A neutral Ru interstitial (Ru_i) in fcc ruthenium (27-atom cell, from the pure elements) was studied in EAM (force field), where its energy of formation equals 4.3 eV.
Within DFT-LDA, a neutral Zr vacancy defect (Vac_Zr) in zirconium nitride [P6_3/mmc] (36-atom cell, Zr-rich) (remark: doubtful: it includes the strain energy of another functional's geometry) is found to have an energy of formation of 5.2 eV.
Within GGA-PBE, a neutral Ta vacancy in TaTiCN [P4/mmm] (32-atom cell, from the pure elements) is found to have an energy of formation of 2.5 eV.
A neutral Cr vacancy in CrSi [P213] (32-atom cell, Cr-rich) was studied in revTPSS (remark: doubtful: it includes the strain energy of another functional's geometry), where its energy of formation equals 1.9 eV.
A neutral W vacancy in WP [P-6m2] (36-atom cell, W-rich) was studied in GGA-PBEsol, where its energy of formation equals 1.1 eV.
Neutral Li in an interstitial position (Li_i) in LuO8Ta2Y [P2] (24-atom cell, from the pure elements) was studied in optB88-vdW (remark: doubtful: it includes the strain energy of another functional's geometry), where its energy of formation equals 0.6 eV.
Within PET-MAD-S 1.6 (machine-learned potential), neutral Mo on the Nb site (Mo_Nb) in MoN4NbTi2 [P-3m1] (32-atom cell, from the pure elements) is found to have an energy of formation of 0.9 eV.
Neutral Ta on the Nb site (Ta_Nb) in N3NbTa2 [P-6] (36-atom cell, from the pure elements) was studied in MACE-MPA-0 (machine-learned potential), where its energy of formation equals -0.2 eV.